DFT results

r2SCAN+rVV10 run on single helium atom on a pristine suspended single-layer 1H-MoTe₂ membrane, at the TS for diffusion through the layer finished: maximum guest harmonic frequency in the rigid-sheet approximation = 662 1/cm, wavenumber of the guest's 2nd highest vibration in the harmonic approximation (sheet immobilised) = 552 1/cm, imaginary wavenumber along the reaction path (frozen sheet) = 345 1/cm